Within LAK, cubic NbRh$_{3}$ (Pm$\bar{3}$m) (r2SCAN-relaxed structure) is found to have a resistivity–mean free path product, constant-λ approximation of 9.53 ×10⁻¹⁶ Ω m². orthorhombic ScOsB$_{2}$ (Pnma) (at the r2SCAN equilibrium geometry, lattice constants ordered b < a < c) was studied in DFT-r2SCAN, where its a-axis ρ₀λ figure of merit in the constant-mean-free-path approximation equals 25.9 ×10⁻¹⁶ Ω m², its resistivity–mean free path product for transport along b, constant-λ approximation equals 31.1 ×10⁻¹⁶ Ω m², its ρ₀λ product along c (constant mean free path approximation) equals 34.5 ×10⁻¹⁶ Ω m² and its product of bulk resistivity and electron mean free path ρ$_{0λ}$ (constant λ, conductivity averaged over directions) equals 30.1 ×10⁻¹⁶ Ω m². tetragonal pentamolybdenum trisilicide (I4/mcm) was studied in TASK (remark: not checked against measurements), where its a-axis ρ₀λ figure of merit in the constant-mean-free-path approximation equals 15.2 ×10⁻¹⁶ Ω m², its ρ₀λ product along c (constant mean free path approximation) equals 18.0 ×10⁻¹⁶ Ω m² and its (ρ₀λ)_avg, average over transport directions, constant mean free path equals 16.1 ×10⁻¹⁶ Ω m². Within DFT-HSE06, C14 Laves phase KAu2 (P63/mmc) (r2SCAN structure) is found to have an a-axis ρ₀λ figure of merit in the constant-mean-free-path approximation of 20.4 ×10⁻¹⁶ Ω m², a ρ₀λ product along c (constant mean free path approximation) of 20.6 ×10⁻¹⁶ Ω m² and a product of bulk resistivity and electron mean free path ρ$_{0λ}$ (constant λ, conductivity averaged over directions) of 20.5 ×10⁻¹⁶ Ω m². alpha-NbPt$_{3}$ (after r2SCAN structural relaxation, unit cell with a < c < b) was studied in LAK, where its a-axis ρ₀λ figure of merit in the constant-mean-free-path approximation equals 12.9 ×10⁻¹⁶ Ω m², its resistivity–mean free path product for transport along b, constant-λ approximation equals 11.9 ×10⁻¹⁶ Ω m², its ρ₀λ product along c (constant mean free path approximation) equals 27.9 ×10⁻¹⁶ Ω m² and its product of bulk resistivity and electron mean free path ρ$_{0λ}$ (constant λ, conductivity averaged over directions) equals 15.2 ×10⁻¹⁶ Ω m². B2 IrAl (Pm$\bar{3}$m) (r2SCAN-relaxed structure) was studied in LAK, where its resistivity–mean free path product, constant-λ approximation equals 26.5 ×10⁻¹⁶ Ω m². 1T-NiTe2 (P-3m1) (r2SCAN structure) was studied in r²SCAN with spin–orbit coupling (remark: without dispersion, so weakly bound layers or chains may lie too far apart), where its a-axis ρ₀λ figure of merit in the constant-mean-free-path approximation equals 15.4 ×10⁻¹⁶ Ω m², its ρ₀λ product along c (constant mean free path approximation) equals 15.6 ×10⁻¹⁶ Ω m² and its product of bulk resistivity and electron mean free path ρ$_{0λ}$ (constant λ, conductivity averaged over directions) equals 15.5 ×10⁻¹⁶ Ω m². tetragonal Pt$_{5}$AgSi (P4/mmm) (r2SCAN-relaxed structure) was studied in r²SCAN with spin–orbit coupling, where its a-axis ρ₀λ figure of merit in the constant-mean-free-path approximation equals 10.4 ×10⁻¹⁶ Ω m², its ρ₀λ product along c (constant mean free path approximation) equals 14.1 ×10⁻¹⁶ Ω m² and its product of bulk resistivity and electron mean free path ρ$_{0λ}$ (constant λ, conductivity averaged over directions) equals 11.4 ×10⁻¹⁶ Ω m².